| Compound | Space group | Theory | Result |
|---|---|---|---|
| Co$_6$TiGe$_6$ | P6/mmm | r2SCAN meta-GGA | number of electrons in occupied 4p states per Ge atom 2.9; occupied Ge 4p band centre relative to E$_F$ -4.40 eV |
| SnIn$_2$Rh$_2$ | P$\bar{3}$m1 | r2SCAN meta-GGA | total DOS at the Fermi energy calculated with SOC 0.41 per eV per atom |
| SnSrTeO$_6$ | P$\bar{3}$1c | r2SCAN meta-GGA | distance to the convex hull 0.0 meV/atom; cohesive energy E$_c$ 4.67 eV atom⁻¹; calculated density 5.43 g/cc; ΔH$_f$ (incl. SOC) -1.950 eV atom⁻¹ |
| AlSCl$_7$ | Pc | r2SCAN+rVV10 shifted to the HSE06 gap | optical absorption edge at 1 μm⁻¹ (direct transitions only) 4.09 eV; theoretical absorption onset energy minus bandgap 0.02 eV; optical absorption edge at 10 μm⁻¹ (direct transitions only) 4.23 eV; direct-transition absorption coefficient α(589 nm) 0.00 per μm; maximum theoretical PV efficiency for a 0.5-micrometer-thick absorber (direct absorption only) 0.0 % |
| Ag$_5$TeO$_4$ | C2/m | r2SCAN meta-GGA | ratio of absorption cross-section to particle volume for a small sphere suspended in water at wavelengths of 400 to 700 nm 24 μm²/μm³; ratio of absorption cross-section to particle volume for a small sphere suspended in water at wavelengths of 700 to 1350 nm 13 μm²/μm³ |
| C$_6$H$_8$Cl$_2$N$_2$Pt | P2/c | r2SCAN with spin–orbit coupling | r²SCAN bandgap including SOC 1.70 eV |
| In$_6$PtSr$_2$ | P$\bar{3}$m1 | r2SCAN meta-GGA | ratio of absorption cross-section to particle volume for a small sphere suspended in water at wavelengths of 400 to 700 nm 20 μm²/μm³; ratio of absorption cross-section to particle volume for a small sphere suspended in water at wavelengths of 700 to 1350 nm 3.5 μm²/μm³ |
| C3HF6KO4S2 | C2/c | r2SCAN+rVV10 | number of electrons in occupied 2p states per O atom 4.8; occupied O 2p band center relative to the valence band maximum -3.19 eV; number of electrons in occupied 3p states per S atom 1.7; occupied S 3p band center relative to the valence band maximum -6.74 eV; number of electrons in occupied 2p states per F atom 5.1; occupied F 2p band center relative to the valence band maximum -5.75 eV |
| SnIrPa | F$\bar{4}$3m | r2SCAN meta-GGA | number of electrons in occupied 6d states per Pa atom 3.3; occupied Pa 6d band center relative to the valence band maximum -2.43 eV; number of electrons in occupied 5f states per Pa atom 1.4; occupied Pa 5f band center relative to the valence band maximum -1.57 eV; number of electrons in occupied 5d states per Ir atom 7.8; occupied Ir 5d band center relative to the valence band maximum -2.82 eV |
| Ni$_2$HTeO$_6$ | P1 | r2SCAN+U | Neel temperature 90 K; T$_{ord}$ (mean field) 141 K; Curie–Weiss temperature 27 K; magnon bandwidth 92 meV; maximum magnon velocity 11 km s⁻¹; lowest magnon propagation speed 5.9 km s⁻¹ |
| In$_4$ZnAg$_3$Sr$_2$ | P$\bar{4}$m2 | r2SCAN meta-GGA | first-neighbor distance r(Ag–In) 2.73 Å; first-neighbor distance r(Zn–In) 2.74 Å; first-neighbor distance r(Sr–In) 3.57 Å |
| Pd2CuGe | Cmcm | r2SCAN meta-GGA | ε$_1$ at 633 nm -3.6; imaginary part of the dielectric function at 633 nm 16 |
| ScGe$_3$Te$_6$ | P2$_1$/m | r2SCAN+rVV10 | cell volume per atom 29.2 A^3/atom |
| UMgAgS$_4$ | Imma | r2SCAN meta-GGA | magnitude of m$_s$(U) with SOC 1.11 μ_B |
| Cu$_2$Fe$_3$TiP$_6$O$_{24}$ | P1 | r2SCAN+U | magnetic moment 0.34 Bohr magnetons per atom |
| ordered Sr$_{0.25}$Ca$_{0.75}$Al$_2$ | R3m | r2SCAN meta-GGA | ε$_1$ at 633 nm -6.3; imaginary part of the dielectric function at 633 nm 14 |